cubic MgCoMn<sub>2</sub> in F-43m, no. 216; DFT (r2SCAN) (remark: not the ground state); N(E) within ~0.2 eV of E<sub>F</sub>: 1.094 states/eV per atom; mean magnitude of the group velocity on the Fermi surface: 2.341 10⁵ m/s; spin polarisation in the vicinity of the Fermi level: -65.93 %; highest spin moment of any atom: 3.646 μ_B
tetragonal MoCo<sub>4</sub>Ta<sub>5</sub> in P4/mmm, no. 123; HISS; N(E) within ~0.2 eV of E<sub>F</sub>: 0.628 states/eV per atom
tetragonal ordered Zr<sub>0.8</sub>Ti<sub>0.2</sub>Mg in P4/mmm, no. 123, -1% (001) biaxial strain; TASK; N(E) within ~0.2 eV of E<sub>F</sub>: 0.514 states/eV per atom
NbWCo8 in P4/m; DFT (r2SCAN); N(E) within ~0.2 eV of E<sub>F</sub>: 0.755 states/eV per atom; spin polarisation in the vicinity of the Fermi level: -58.59 %; highest spin moment of any atom: 1.562 μ_B
tetragonal In<sub>2</sub>Ir<sub>2</sub>Ca in I4/mmm, no. 139, +1% strain applied along the [001] axis; v2-sregTM; N(E) within ~0.2 eV of E<sub>F</sub>: 0.446 states/eV per atom
rhombohedral Cu<sub>3</sub>Se<sub>2</sub> in R32, no. 155, at a pressure of 4 GPa; hybrid DFT (HSE06); N(E) within ~0.2 eV of E<sub>F</sub>: 0.507 states/eV per atom
hexagonal Bi<sub>5</sub>Ti<sub>3</sub>In in P6/mmm, no. 191; DFT-PBEsol (remark: doubtful); N(E) within ~0.2 eV of E<sub>F</sub>: 0.771 states/eV per atom
tetragonal CoIrRe<sub>6</sub> in P4/mmm, no. 123, in the Mn<sub>6</sub>IrCo lattice; OFR2; N(E) within ~0.2 eV of E<sub>F</sub>: 0.614 states/eV per atom